First-principles data

## Ni(dmap)2 adsorbed on Ni/Si-terminated NiSi(111) precovered with 3.9 I per nm², 1.54 nm² cell, dmap: 1-dimethylamino-2-propoxide
rev-vdW-DF2 results
maximum C-N bond length within the adsorbate: 1.50 Å
intra-adsorbate Ni–N bond length: 2.07 Å